Computed values

When Pt4HfYSi2 (space group Amm2, No. 38) is calculated with r2SCAN meta-GGA, the DOS at EF is 0.28 per eV per atom.
When Ca2Fe2As2N (space group C2/m) is calculated with r2SCAN meta-GGA, the theoretical minimum direct band gap is 0.40 eV.